DFT results

trigonal Sn3BrI5 (space group P3m1); rVV10; bulk modulus: 17 GPa
NaInPI (space group R3m); HSE06@PBE; calculated band gap: 1.42 eV